Computed values

OH-terminated amorphous SiO2 (4.1 OH nm⁻²), reaction O-[C3H9Si]* + Ru(acac)2(CO)2 → O-Ru(acac)(CO)2* + [C3H9Si]acac (Ru(acac)2(CO)2 = bis(acetylacetonato)dicarbonylruthenium) at a full inhibitor layer of (dimethylamino)trimethylsilane (bound by SiMe3(NMe2) + H* → SiC3H9* + C2H7N; 2.8 per nm²), less one molecule per cell,, in-plane cell area 1.45 nm², pressure of the gas 10 Pa
functional: transition-state theory on ωB97M-V//r2SCAN+rVV10
remark: not checked against measurements; a higher saddle may lie on the way; crowded by its periodic images; one patch of a glass that a learned potential made; the slab has a lower form; with estimated vibrations
log10 of net reaction events per site per second at 150 °C, disregarding competing reactions: -27.7
log10 of net reaction events per site per second at 250 °C, disregarding competing reactions: -23.1
log10 of net reaction events per site per second at 350 °C, disregarding competing reactions: -20.0